First-principles data

r²SCAN gives a (10-11) slab of Nb$_{3}$Mo$_{3}$Al$_{2}$ (R32) an adsorption energy of whole CH4 in r2SCAN of -0.29 eV.

r²SCAN gives a (010) slab of MgZn$_{2}$Te$_{3}$ (Cc) an adsorption energy of whole CH4 in r2SCAN of -0.16 eV.

r²SCAN predicts that a (0001) slab of PrAgAl$_{2}$ (R-3m) has an adsorption energy of whole CH4 in r2SCAN of -0.24 eV.

r²SCAN predicts that a (010) slab of Sm$_{3}$Pd$_{7}$Ga$_{4}$ (Immm) has an adsorption energy of whole CH4 in r2SCAN of -0.21 eV.

r²SCAN predicts that the (100) surface of SrCu11 (I41/amd) has an adsorption energy of whole CH4 in r2SCAN of -0.10 eV.

r²SCAN gives a (0001) slab of μ-phase Ta$_{6}$Ni$_{7}$ an adsorption energy of whole CH4 in r2SCAN of -0.33 eV.

r²SCAN predicts that a (111) slab of Bi$_{2}$Ru$_{2}$O$_{7}$ (Fd-3m) has an adsorption energy of whole CH4 in r2SCAN of -0.25 eV.

r²SCAN gives a (114) slab of HfMn$_{2}$Ga$_{5}$ (I4/mmm) an adsorption energy of whole CH4 in r2SCAN of -0.09 eV.

r²SCAN predicts that a (111) slab of L12 MnPt$_{3}$ (Pm-3m) has an adsorption energy of whole CH4 in r2SCAN of -0.08 eV.

r²SCAN gives the (103) surface of PbGd2O2 (I4/mmm) an adsorption energy of whole CH4 in r2SCAN of -0.27 eV.

r²SCAN predicts that a (110) slab of chalcopyrite LiGaTe$_{2}$ has an adsorption energy of whole CH4 in r2SCAN of -0.12 eV.

r²SCAN gives a (11-20) slab of Pb$_{2}$GeTeSe$_{2}$ (P3m1) an adsorption energy of whole CH4 in r2SCAN of -0.09 eV.

r²SCAN gives a (101) slab of ordered CuGaTe$_{1.5}$S$_{0.5}$ (C2) an adsorption energy of whole CH4 in r2SCAN of -0.09 eV.

r²SCAN gives a (110) slab of SrNiGe$_{2}$ (Cmcm) an adsorption energy of whole CH4 in r2SCAN of -0.17 eV.

r²SCAN predicts that a (0001) slab of Hf$_{5}$Ge$_{3}$ (P6$_{3}$/mcm) has an adsorption energy of whole CH4 in r2SCAN of -0.30 eV.

r²SCAN gives the (0001) surface of TaNi (R-3m) an adsorption energy of whole CH4 in r2SCAN of -0.26 eV.

r²SCAN predicts that a (111) slab of ScGe$_{2}$ (Cmcm) has an adsorption energy of whole CH4 in r2SCAN of -0.13 eV.

r²SCAN predicts that a (110) slab of Pr$_{3}$GeCl$_{3}$ (I4$_{1}$32) has an adsorption energy of whole CH4 in r2SCAN of -0.25 eV.

r²SCAN gives a (001) slab of Er$_{2}$Rh$_{2}$Al (Immm) an adsorption energy of whole CH4 in r2SCAN of -0.13 eV.

r²SCAN predicts that a (110) slab of Nd$_{3}$Au$_{3}$Sb$_{4}$ (I-43d) has an adsorption energy of whole CH4 in r2SCAN of -0.27 eV.

r²SCAN predicts that a (001) slab of ThRh$_{4}$B$_{4}$ (P4$_{2}$/nmc) has an adsorption energy of whole CH4 in r2SCAN of -0.24 eV.

r²SCAN gives a (100) slab of Sr$_{3}$SiO (Pnma) an adsorption energy of whole CH4 in r2SCAN of -0.11 eV.

r²SCAN predicts that the (010) surface of Hf5Sn2 (Cmcm) has an adsorption energy of whole CH4 in r2SCAN of -0.19 eV.

r²SCAN gives a (012) slab of Co$_{3}$Ni$_{5}$ (P2/m) an adsorption energy of whole CH4 in r2SCAN of -0.06 eV.

r²SCAN predicts that a (211) slab of HfZr$_{2}$Si$_{2}$ (P4/mbm) has an adsorption energy of whole CH4 in r2SCAN of -0.49 eV.

r²SCAN predicts that a (100) slab of InAsS (P2$_{1}$/m) has an adsorption energy of whole CH4 in r2SCAN of -0.09 eV.

r²SCAN gives a (001) slab of Pd$_{5}$AuBi$_{2}$ (Pmma) an adsorption energy of whole CH4 in r2SCAN of -0.10 eV.

r²SCAN predicts that a (110) slab of chalcopyrite ZnSnAs$_{2}$ has an adsorption energy of whole CH4 in r2SCAN of -0.08 eV.

r²SCAN predicts that the (112) surface of MgCdTe2 (P-4m2) has an adsorption energy of whole CH4 in r2SCAN of -0.15 eV.

r²SCAN gives a (010) slab of Y$_{2}$Cu$_{3}$ (Cmce) an adsorption energy of whole CH4 in r2SCAN of -0.16 eV.

r²SCAN predicts that a (001) slab of Sc$_{4}$Ni$_{3}$Ir (Pmmm) has an adsorption energy of whole CH4 in r2SCAN of -0.13 eV.

r²SCAN gives a (0001) slab of Sc$_{5}$Ge$_{3}$ (P6$_{3}$/mcm) an adsorption energy of whole CH4 in r2SCAN of -0.36 eV.